DFT results

Bi5SbSeTe8, ultrathin sheet; revPBE+D3(BJ); IP: 5.22 eV
SnSSe, ultrathin sheet; HSE06; IP: 6.74 eV
ScSbSe2Te, sheet; rSCAN (remark: doubtful); IP: 6.35 eV
CdF2 (cadmium fluoride), ultrathin sheet, ε = +3.2% along the shortest lattice translation, zero transverse strain; HSEsol; IP: 10.25 eV
ordered W0.5Mo0.5Te2, ultrathin sheet, εyy = +1.5%, other strain components zero, y in-plane and ⊥ shortest lattice vector; PBEsol; IP: 4.87 eV
WMoS4, sheet, -1% biaxial strain in its plane; r2SCAN; IP: 5.99 eV
WSe2 (tungsten diselenide), ultrathin sheet; HSE06@PBE; IP: 5.24 eV
As2O3 (arsenic trioxide), ultrathin sheet; PBEsol; IP: 6.20 eV
GeNBr, sheet, on the lattice of TiNBr; r2SCAN; IP: 6.92 eV
GeBiSbTe4, ultrathin sheet; HSE06 (remark: doubtful); IP: 4.87 eV
SnZnTe2, sheet, +1.5% biaxial strain in its plane; LAK (remark: doubtful); IP: 5.97 eV
BiSbSe3, ultrathin sheet, +2% in-plane biaxial strain; PBEsol; IP: 5.73 eV
WS2 (tungsten disulfide), ultrathin sheet, -0.8% in-plane biaxial strain; PBE; IP: 5.68 eV
HfS2 (hafnium disulfide), ultrathin sheet, εyy = +3%, other strain components zero, y in-plane and ⊥ shortest lattice vector; PBEsol; IP: 6.33 eV
GeBi2Se2Te2, ultrathin sheet; PBE0@PBE (remark: doubtful); IP: 5.64 eV
CuInP2Se6 (CIPSe), ultrathin sheet, ε = +2% along the shortest lattice translation, zero transverse strain; PBEsol; IP: 5.08 eV
ZnO (zinc oxide), ultrathin sheet; r2SCAN; IP: 4.18 eV
Li3AlGa2S6, ultrathin sheet; HSE06; IP: 7.73 eV
ZnCl2, sheet, -2% biaxial strain in its plane; PBE; IP: 7.74 eV
BiSbTe3, ultrathin sheet; PBEsol; IP: 5.14 eV
ordered Sn0.5Ge0.5Bi2Te4, ultrathin sheet; optB86b-vdW (remark: doubtful: the k-points may have missed a band edge, or a crossing of bands); IP: 5.23 eV
PbSnI6, ultrathin sheet, +4.8% in-plane biaxial strain; PBEsol; IP: 6.39 eV
CdZnF4, sheet, +3.6% uniaxial strain along a shortest lattice vector, other dimensions held; PBE+SOC; IP: 8.58 eV
GeO (germanium monoxide), ultrathin sheet; HSEsol; IP: 6.32 eV
ordered In0.75Ga0.25Te, ultrathin sheet, +1.5% in-plane biaxial strain; PBE; IP: 5.35 eV
SnPtS2Se2, ultrathin sheet; PBEsol (remark: doubtful); IP: 5.41 eV
InSb3S6, sheet; PBEsol (remark: doubtful); IP: 5.58 eV
YAsSe2Te, ultrathin sheet; PBEsol (remark: doubtful); IP: 6.63 eV
GeI2 (germanium diiodide), ultrathin sheet; r2SCAN; IP: 6.10 eV
BiGaTe3, ultrathin sheet; PBE (remark: doubtful); IP: 5.03 eV
Ga6Te3Se2S, ultrathin sheet, +3% uniaxial strain along the shortest lattice vector; PBE (remark: doubtful); IP: 5.56 eV
ZrS2, sheet; PBEsol; IP: 6.37 eV